Computed values

We ran HSE on ScBa2KS4 (Cmmm) and found that its theoretical E_gap is 2.9 eV.